Calculated properties

- amorphous InGaZnO4 of low density (5.24 g/cm³), O atom (bonded to 2 In and 1 Ga at 1.81 to 2.18 Å), defect-free, quenched sample 4: HSE06 on r2SCAN geometries (remark: such values missed their lab check; a learned potential made the glass) nuclear quadrupole coupling constant C_Q of ¹⁷O 3.94 MHz